Calculations on a substitutional cobalt impurity at the zirconium site in monoclinic zirconium oxide (charge -2, spin 3/2, about C1 symmetry, nucleus: Zr with 7 O at 1.97 to 2.34 Å, 3.85 Å from the atom with the most spin) with HSE (remark: hardly checked against measurements for such a metal; the isotropic part is numerically unsure by about 3 MHz; the isotropic part lacks core polarization) yield a ⁹¹Zr hyperfine interaction tensor eigenvalue closest to zero of -1.68 MHz, an intermediate-magnitude principal value of the ⁹¹Zr hyperfine tensor of -1.84 MHz and a largest-magnitude principal value of the ⁹¹Zr hyperfine tensor of -2.50 MHz.